Calculated properties

| Compound | Case | Method | Radial distance R of the 6 nearest Mg atoms from C [Å] | k_stretch(C–Mg) for the 6 nearest Mg atoms [eV/Å²] |
|---|---|---|---|---|
| magnesium oxide MgO | C substitutional on O, neutral, 2 unpaired electrons | DFT (r2SCAN) | 2.17 | 4.4 |